Simulation summary

* aqueous-phase hydrolysis of the Si-N linkage by H3O⁺ in the Si(OH)3-N(CH3)SiH3 cluster representing SiCN, 3 further explicit waters, etchant at 1 mol/L, associative path: PBE0-D3(BJ)/SMD//B3LYP-D4 (remark: this method missed its lab check) Gibbs free energy of association of the separated reactants into the reactant complex at 25 °C 11.4 kJ mol⁻¹, G(TS1) − G(separated reactants) for Si–O formation at 25 °C 34.7 kJ mol⁻¹, G(adduct intermediate) − G(separated reactants) at 25 °C 22.3 kJ mol⁻¹, Gibbs free energy ΔG at 25 °C of the second transition state, in which the Si–N bond breaks and H is transferred, referenced to infinitely separated reactants 34.5 kJ mol⁻¹, Gibbs energy ΔG of the post-reactive complex relative to the reactants at infinite separation (25 °C) -51.4 kJ mol⁻¹
* cleavage of the Ti–O bond by H2O2 (O–O bond retained) in water for the Ti(OH)3-OTi(OH)3 cluster model of TiO2, 3 further explicit waters, etchant at 1 mol/L, a path on which the metal first binds the new group: r2SCAN-D4/SMD//B3LYP-D4 (remark: this method missed its lab check; includes the metal's uptake of water; the metal may hold too few waters; forms with a further bridge, which can be much lower, were left out) Gibbs free energy of association of the separated reactants into the reactant complex at 25 °C -5.7 kJ mol⁻¹, G(TS1) − G(separated reactants) for Ti–O formation at 25 °C -2.3 kJ mol⁻¹, Gibbs free energy of the first intermediate (bond intact, new non-water ligand on the metal) relative to the separated reactants at 25 °C -10.1 kJ mol⁻¹, G(TS2) − G(separated reactants) for H transfer at 25 °C -11.3 kJ mol⁻¹, ΔG of the second intermediate vs. separated reactants (bond intact, new ligand other than H2O on the metal, 25 °C) -32.9 kJ mol⁻¹, ΔG(separated reactants → H-transfer TS3) at 25 °C -39.4 kJ mol⁻¹
* the aqueous cleavage of the Si-Si bond of SiF2-Si on an edge of a ten-atom cage cut from silicon and capped with H, as on a (100) face (a cluster model of silicon) by acid hydrolysis with H3O⁺, 3 further explicit waters, etchant at 1 mol/L, associative path: ωB97M-V/C-PCM//B3LYP-D4 (remark: this method missed its lab check; probably too high, as the hydronium must stay beside the bond) Gibbs free energy of association of the separated reactants into the reactant complex at 25 °C 46.6 kJ mol⁻¹, Gibbs energy change from the separated reactants to the first intermediate (adduct) at 25 °C 81.2 kJ mol⁻¹, free energy of intermediate 2 (an adduct) with respect to the isolated reactants at 25 °C 113.7 kJ mol⁻¹, ΔG(isolated reactants → IM3) at 25 °C (bond broken and new group on the center in IM3) 150.2 kJ mol⁻¹, Gibbs energy ΔG of the post-reactive complex relative to the reactants at infinite separation (25 °C) -38.1 kJ mol⁻¹
* reaction of HCl with ZrF3–OZr(OH)3 (model compound for ZrO2) that cleaves the Zr–O linkage in aqueous solution, 3 further explicit waters, etchant at 1 mol/L, its parts already together, a path on which the metal first binds the new group: ωB97M-V/C-PCM//B3LYP-D4 (remark: this method missed its lab check; includes the metal's uptake of water; the metal may hold too few waters; forms with a further bridge, which can be much lower, were left out) Gibbs free energy of association of the separated reactants into the reactant complex at 25 °C -142.8 kJ mol⁻¹
* the aqueous cleavage of the Zn-O bond of Zn(OH)(H2O)2-OSn(OH)3 (a cluster model of an oxide of In, Ga, Zn or Sn, such as IGZO or ITO) by oxalic acid, 3 further explicit waters, etchant at 1 mol/L, a path on which the metal first binds the new group: r2SCAN-D4/SMD//B3LYP-D4 (remark: this method missed its lab check; includes the metal's uptake of water; the metal may hold too few waters; forms with a further bridge, which can be much lower, were left out) Gibbs free energy of association of the separated reactants into the reactant complex at 25 °C -143.8 kJ mol⁻¹, G(TS1) − G(separated reactants) for Zn–O formation at 25 °C -141.8 kJ mol⁻¹, G(TS2) − ΣG(isolated reactants) for the Zn–O bond-forming step at 25 °C -146.5 kJ mol⁻¹, ΔG of the second intermediate vs. separated reactants (bond intact, new ligand other than H2O on the metal, 25 °C) -155.6 kJ mol⁻¹, relative Gibbs energy of TS3 (Zn-O scission, 25 °C, separated reactants = 0) -144.2 kJ mol⁻¹
* aqueous oxidation of the Si-Sb bond of SiH2(OH)-SbH2 (a cluster model of antimony-doped silicon) by peracetic acid with HF, 3 further explicit waters, etchant at 1 mol/L, its parts already together, one-step oxidation: PBE0-D3(BJ)/SMD//B3LYP-D4 (remark: this method missed its lab check) Gibbs free energy of association of the separated reactants into the reactant complex at 25 °C 12.8 kJ mol⁻¹, Gibbs energy of the transition state relative to the separated reactants (Si-O forms, Sb-O forms, Si-Sb breaks, O-O breaks and 5 H transfers, 25 °C) 67.6 kJ mol⁻¹, Gibbs energy ΔG of the post-reactive complex relative to the reactants at infinite separation (25 °C) -415.2 kJ mol⁻¹
* the aqueous cleavage of the Si-H bond of Si(OH)3-H by water (helped by H3PO4), 3 further explicit waters, etchant at 1 mol/L, associative path: ωB97M-V/SMD//B3LYP-D4 (remark: this method missed its lab check) Gibbs free energy of association of the separated reactants into the reactant complex at 25 °C 20.6 kJ mol⁻¹, G(adduct intermediate) − G(separated reactants) at 25 °C 62.0 kJ mol⁻¹, ΔG(separated reactants → TS2) at 25 °C (4 H transfers with Si–H bond breaking) 105.2 kJ mol⁻¹, Gibbs energy ΔG of the post-reactive complex relative to the reactants at infinite separation (25 °C) -52.5 kJ mol⁻¹
* aqueous reaction SiH(OH)2-NHSiH3 + F⁻ + NH4⁺ (Si–N cleavage, silicon nitride cluster model), 3 further explicit waters, etchant at 1 mol/L, its parts already together, associative path: ωB97M-V/SMD//B3LYP-D4 (remark: this method missed its lab check) Gibbs free energy of association of the separated reactants into the reactant complex at 25 °C 17.2 kJ mol⁻¹, G(TS1) − G(separated reactants) for Si–F formation at 25 °C 33.7 kJ mol⁻¹, Gibbs energy change from the separated reactants to the first intermediate (adduct) at 25 °C 26.5 kJ mol⁻¹, G(TS2) − G(separated reactants) for H transfer at 25 °C 57.8 kJ mol⁻¹, free energy of intermediate 2 (an adduct) with respect to the isolated reactants at 25 °C 12.6 kJ mol⁻¹, Gibbs free energy of TS3 (Si-N bond cleavage and H transfer) relative to the separated reactants at 25 °C 17.6 kJ mol⁻¹
* cleavage of the Hf–O bond of the hafnium silicate cluster model Hf(OSiH3)2(OH)-OSiH3 by OH⁻ in water, 3 further explicit waters, etchant at 1 mol/L, hydrolysis: ωB97M-V/C-PCM//B3LYP-D4 (remark: this method missed its lab check; includes the metal's uptake of water; the metal may hold too few waters; forms with a further bridge, which can be much lower, were left out) Gibbs free energy of association of the separated reactants into the reactant complex at 25 °C -118.5 kJ mol⁻¹, G(TS) − ΣG(isolated reactants) for Hf–O bond cleavage at 25 °C -47.3 kJ mol⁻¹, Gibbs energy ΔG of the post-reactive complex relative to the reactants at infinite separation (25 °C) -87.7 kJ mol⁻¹
* the aqueous cleavage of the Ge-Ge bond of GeH-Ge at a corner of a ten-atom cage cut from germanium and capped with H, as on a (111) face (a cluster model of germanium) by HF, 3 further explicit waters, etchant at 1 mol/L, dissociative path: PBE0-D3(BJ)/SMD//B3LYP-D4 (remark: this method missed its lab check) Gibbs free energy of association of the separated reactants into the reactant complex at 25 °C 23.6 kJ mol⁻¹, Gibbs energy of the first transition state relative to the separated reactants (Ge-Ge breaks and H transfer, 25 °C) 178.4 kJ/mol, Gibbs energy of the reaction intermediate referenced to the infinitely separated reactants (after bond scission, with no group in its place, 25 °C) 158.2 kJ mol⁻¹, G(TS2) − ΣG(isolated reactants) for the Ge–F bond-forming step at 25 °C 175.4 kJ mol⁻¹, Gibbs energy ΔG of the post-reactive complex relative to the reactants at infinite separation (25 °C) 59.7 kJ mol⁻¹
* aqueous-phase rupture of the Ti–O linkage in Ti(OH)3-OTi(OH)3, a cluster mimicking TiO2, by HF2⁻ in the presence of NH4⁺, 3 further explicit waters, etchant at 1 mol/L, its parts already together, a path on which the metal first binds the new group: ωB97M-V/SMD//B3LYP-D4 (remark: this method missed its lab check; includes the metal's uptake of water; the metal may hold too few waters; forms with a further bridge, which can be much lower, were left out) Gibbs free energy of association of the separated reactants into the reactant complex at 25 °C 3.5 kJ mol⁻¹, Gibbs energy of activation for TS1 measured from the separated reactants (Ti-F formation and H transfer, 25 °C) 6.0 kJ mol⁻¹, Gibbs free energy of the first intermediate (bond intact, new non-water ligand on the metal) relative to the separated reactants at 25 °C -31.4 kJ mol⁻¹, G(TS2) − ΣG(isolated reactants) for the Ti–F bond-forming step at 25 °C -18.6 kJ mol⁻¹, ΔG of the second intermediate vs. separated reactants (bond intact, new ligand other than H2O on the metal, 25 °C) -69.1 kJ mol⁻¹, ΔG(separated reactants → H-transfer TS3) at 25 °C -9.8 kJ mol⁻¹
* aqueous cleavage of the Si-O bond of Si(OH)3-OB(OH)3⁻ (a cluster model of borosilicate glass) by H3PO4 with H3O⁺, 3 further explicit waters, etchant at 1 mol/L, its parts already together, associative path: LC-ωPBE-D3(BJ)/SMD//B3LYP-D4 (remark: this method missed its lab check) Gibbs free energy of association of the separated reactants into the reactant complex at 25 °C -37.8 kJ mol⁻¹, G(TS1) − G(separated reactants) for Si–O formation at 25 °C 20.5 kJ mol⁻¹, Gibbs energy change from the separated reactants to the first intermediate (adduct) at 25 °C 9.5 kJ mol⁻¹, G(TS2) − G(separated reactants) for H transfer at 25 °C 17.2 kJ mol⁻¹, free energy of intermediate 2 (an adduct) with respect to the isolated reactants at 25 °C 12.7 kJ mol⁻¹, relative Gibbs energy of TS3 (Si-O scission, 25 °C, separated reactants = 0) 16.1 kJ mol⁻¹
* aqueous-phase Si–N bond cleavage by H2O in the silicon nitride model cluster Si(NH2)2(OH)-NHSiH3, 4 further explicit waters, in pure water, associative path: LC-ωPBE-D3(BJ)/SMD//B3LYP-D4 (remark: this method missed its lab check) Gibbs free energy of association of the separated reactants into the reactant complex at 25 °C 12.4 kJ mol⁻¹, G(TS1) − G(separated reactants) for Si–O formation at 25 °C 55.5 kJ mol⁻¹, Gibbs energy change from the separated reactants to the first intermediate (adduct) at 25 °C 51.4 kJ mol⁻¹, Gibbs free energy change from the isolated reactants to the second transition state (involving 2 H transfers) at 25 °C 49.2 kJ mol⁻¹, free energy of intermediate 2 (an adduct) with respect to the isolated reactants at 25 °C -6.1 kJ mol⁻¹, ΔG(separated reactants → H-transfer TS3) at 25 °C 31.4 kJ mol⁻¹
* breaking of the Al-N bond in a cluster model of AlN, Al(OH)F(H2O)-NHAl(OH)2(H2O), on reaction with HF2⁻ in the aqueous phase, 3 further explicit waters, etchant at 1 mol/L, a path on which the metal first binds the new group: r2SCAN-D4/SMD//B3LYP-D4 (remark: this method missed its lab check; includes the metal's uptake of water; the metal may hold too few waters; forms with a further bridge, which can be much lower, were left out) Gibbs free energy of association of the separated reactants into the reactant complex at 25 °C -31.5 kJ mol⁻¹, Gibbs energy of activation for TS1 measured from the separated reactants (Al-F formation and H transfer, 25 °C) -1.2 kJ mol⁻¹, Gibbs free energy of the first intermediate (bond intact, new non-water ligand on the metal) relative to the separated reactants at 25 °C -55.1 kJ mol⁻¹, G(TS2) − ΣG(isolated reactants) for the Al–F bond-forming step at 25 °C -21.9 kJ mol⁻¹, ΔG of the second intermediate vs. separated reactants (bond intact, new ligand other than H2O on the metal, 25 °C) -75.1 kJ mol⁻¹, Gibbs energy ΔG of the post-reactive complex relative to the reactants at infinite separation (25 °C) -110.4 kJ mol⁻¹
* Si–N bond rupture upon HF attack on the silicon nitride model compound Si(NH2)2(OH)-NHSiH3 in aqueous media, 4 further explicit waters, etchant at 1 mol/L, associative path: LC-ωPBE-D3(BJ)/SMD//B3LYP-D4 (remark: this method missed its lab check) Gibbs free energy of association of the separated reactants into the reactant complex at 25 °C -2.7 kJ mol⁻¹, G(TS1) − G(separated reactants) for Si–F formation at 25 °C 7.6 kJ mol⁻¹, Gibbs energy change from the separated reactants to the first intermediate (adduct) at 25 °C -40.8 kJ mol⁻¹, G(TS2) − G(separated reactants) for H transfer at 25 °C 10.4 kJ mol⁻¹, free energy of intermediate 2 (an adduct) with respect to the isolated reactants at 25 °C 6.7 kJ mol⁻¹, ΔG(separated reactants → TS3) at 25 °C with 2 H transfers in TS3 10.6 kJ mol⁻¹
* aqueous oxidation of the Ge-Ge bond of Ge(OH)2-Ge on an edge of a ten-atom cage cut from germanium and capped with H, as on a (100) face (a cluster model of germanium) by H2O2, 3 further explicit waters, etchant at 1 mol/L, one-step oxidation: PBE0-D3(BJ)/SMD//B3LYP-D4 (remark: this method missed its lab check) Gibbs free energy of association of the separated reactants into the reactant complex at 25 °C 4.9 kJ mol⁻¹, free-energy barrier relative to infinitely separated reactants, 2 Ge-O bonds form, Ge-Ge breaks, O-O breaks, 25 °C 117.3 kJ mol⁻¹, Gibbs energy ΔG of the post-reactive complex relative to the reactants at infinite separation (25 °C) -342.8 kJ mol⁻¹
* the aqueous cleavage of the Si-O bond of Si(SiH3)3-OH (a cluster model of silicon) by water, 3 further explicit waters, in pure water, associative path: DLPNO-CCSD(T)/CBS//B3LYP-D4 plus ωB97M-V/SMD solvation (remark: this method missed its lab check) Gibbs free energy of association of the separated reactants into the reactant complex at 25 °C 14.7 kJ mol⁻¹, Gibbs energy of activation for TS1 measured from the separated reactants (Si-O formation and H transfer, 25 °C) 115.7 kJ mol⁻¹, G(adduct intermediate) − G(separated reactants) at 25 °C 111.4 kJ mol⁻¹, G(TS2) − ΣG(isolated reactants) for Si–O bond breaking with 2 H transfers at 25 °C 111.9 kJ mol⁻¹, Gibbs energy ΔG of the post-reactive complex relative to the reactants at infinite separation (25 °C) 15.3 kJ mol⁻¹
* aqueous-phase Si–C scission by HF in the SiF3-CH2CH2SiH3 cluster model of SiC or SiCO, 3 further explicit waters, etchant at 1 mol/L, associative path: r2SCAN-D4/SMD//B3LYP-D4 (remark: this method missed its lab check) Gibbs free energy of association of the separated reactants into the reactant complex at 25 °C 29.1 kJ mol⁻¹, ΔG_TS1 vs. isolated reactants (Si–F bond making plus 2 H transfers, T = 25 °C) 39.8 kJ mol⁻¹, G(adduct intermediate) − G(separated reactants) at 25 °C 23.3 kJ mol⁻¹, Gibbs energy of the second transition state relative to the separated reactants (Si-O forms, Si-C breaks and 2 H transfers, 25 °C) 118.7 kJ/mol, Gibbs energy ΔG of the post-reactive complex relative to the reactants at infinite separation (25 °C) -81.4 kJ mol⁻¹
* the aqueous cleavage of the Si-Si bond of SiH(OSiH3)2-SiH3 (a cluster model of silicon's native oxide) by water (helped by NH3), 3 further explicit waters, etchant at 1 mol/L, associative path: PBE0-D3(BJ)/SMD//B3LYP-D4 (remark: this method missed its lab check) Gibbs free energy of association of the separated reactants into the reactant complex at 25 °C 32.1 kJ mol⁻¹, Gibbs energy of activation for TS1 measured from the separated reactants (Si-O formation and H transfer, 25 °C) 50.3 kJ mol⁻¹, Gibbs energy change from the separated reactants to the first intermediate (adduct) at 25 °C 29.1 kJ mol⁻¹, free energy of the second transition state (Si–Si bond breaking) with respect to the isolated reactants at 25 °C 50.4 kJ mol⁻¹, ΔG(separated reactants → Int2) at 25 °C, with the bond cleaved and a new substituent on the central atom 19.1 kJ mol⁻¹, Gibbs energy ΔG of the post-reactive complex relative to the reactants at infinite separation (25 °C) -86.6 kJ mol⁻¹
* Ge–O bond cleavage of the Ge(GeH3)3–OGeH3 cluster (native GeOx model) by HCl in water, 3 further explicit waters, etchant at 1 mol/L, its parts already together, associative path: LC-ωPBE-D3(BJ)/SMD//B3LYP-D4 (remark: this method missed its lab check) Gibbs free energy of association of the separated reactants into the reactant complex at 25 °C 3.2 kJ mol⁻¹, G(adduct intermediate) − G(separated reactants) at 25 °C -7.9 kJ mol⁻¹, Gibbs energy ΔG of the post-reactive complex relative to the reactants at infinite separation (25 °C) -12.7 kJ mol⁻¹
* aqueous cleavage of the Si-Si bond of Si(OH)F-Si on an edge of a ten-atom silicon cage capped with H, as on a (100) face (a cluster model of silicon), by F⁻ with NH4⁺, 3 further explicit waters, etchant at 1 mol/L, its parts already together, associative path: LC-ωPBE-D3(BJ)/SMD//B3LYP-D4 (remark: this method missed its lab check) Gibbs free energy of association of the separated reactants into the reactant complex at 25 °C 14.4 kJ mol⁻¹, Gibbs energy change from the separated reactants to the first intermediate (adduct) at 25 °C 4.7 kJ mol⁻¹, free energy of the second transition state (Si–Si bond breaking) with respect to the isolated reactants at 25 °C 50.8 kJ mol⁻¹, ΔG(separated reactants → Int2) at 25 °C, with the bond cleaved and a new substituent on the central atom 43.5 kJ mol⁻¹, ΔG(separated reactants → H-transfer TS3) at 25 °C 41.2 kJ mol⁻¹, Gibbs energy ΔG of the post-reactive complex relative to the reactants at infinite separation (25 °C) -58.3 kJ mol⁻¹
* HF-induced cleavage of the Si-C bond of SiF3-CH2Cl in water (cluster model of an as-deposited or plasma-treated low-k film), 3 further explicit waters, etchant at 1 mol/L, associative path: ωB97M-V/C-PCM//B3LYP-D4 (remark: this method missed its lab check) Gibbs free energy of association of the separated reactants into the reactant complex at 25 °C 33.9 kJ mol⁻¹, Gibbs energy of the first transition state relative to the separated reactants (Si-F forms, Si-O forms and H transfer, 25 °C) 64.1 kJ/mol, G(adduct intermediate) − G(separated reactants) at 25 °C 39.2 kJ mol⁻¹, G_rel(TS2) at 25 °C (Si–C bond rupture and H transfer, separated reactants = 0) 137.3 kJ mol⁻¹, Gibbs energy ΔG of the post-reactive complex relative to the reactants at infinite separation (25 °C) -82.2 kJ mol⁻¹
* aqueous cleavage of the Ti-N bond of Ti(OOH)(OH)2-NHTi(OH)3 (a cluster model of titanium nitride in peroxide) by F⁻, 3 further explicit waters, etchant at 1 mol/L, a path on which the metal first binds the new group: ωB97M-V/SMD//B3LYP-D4 (remark: this method missed its lab check; includes the metal's uptake of water; the metal may hold too few waters; forms with a further bridge, which can be much lower, were left out) Gibbs free energy of association of the separated reactants into the reactant complex at 25 °C 1.2 kJ mol⁻¹, G(TS1) − G(separated reactants) for Ti–F formation at 25 °C 15.2 kJ mol⁻¹, intermediate free energy referenced to the free reactants (bond not yet broken, entering group other than water bonded to the metal, 25 °C) -31.3 kJ mol⁻¹, free energy of the second transition state (Ti–N bond breaking) relative to the isolated reactants at 25 °C -10.3 kJ mol⁻¹, Gibbs energy ΔG of the post-reactive complex relative to the reactants at infinite separation (25 °C) -112.1 kJ mol⁻¹
* aqueous oxidation of the SiH(OH)-Si back bond at an edge site of an H-capped Si10 cluster modelling silicon (100), by H2O2 with NH3, 3 further explicit waters, etchant at 1 mol/L, its parts already together, multistep oxidation: r2SCAN-D4/SMD//B3LYP-D4 (remark: this method missed its lab check) Gibbs free energy of association of the separated reactants into the reactant complex at 25 °C 5.7 kJ mol⁻¹, G(TS1) − G(separated reactants) for Si–O formation at 25 °C 39.1 kJ mol⁻¹, G(adduct intermediate) − G(separated reactants) at 25 °C 28.6 kJ mol⁻¹, G(TS2) − G(separated reactants) for Si–O bond making, Si–Si and O–O bond breaking and H transfer at 25 °C 11.8 kJ mol⁻¹, Gibbs energy ΔG of the post-reactive complex relative to the reactants at infinite separation (25 °C) -481.3 kJ mol⁻¹